Calculated properties

[r²SCAN] Mn impurity in the Σ27 (115)/[1-10] symmetrical tilt grain boundary of fcc Cu, one solute atom per 1.00 nm² (remark: this method missed its lab check): segregation energy at the most stable site, relative to a substitutional site in bulk Cu (negative = favorable segregation) = -0.30 eV